Calculated properties

rhodium aluminide (RhAl) [Pm-3m], random distribution of Mg on the Al sublattice, 25.0 per 100 lattice sites, or 50% of the Al sites, atoms at rest, averaged over directions by r2SCAN + Kubo-Greenwood on PBEsol geometries (remark: the extrapolation to zero broadening is over 20% unsure) => ρ<sub>0</sub> 7.6 micro-ohm cm, ratio of residual resistivity ρ<sub>0</sub> to defect content 0.30 μΩ cm per % of sites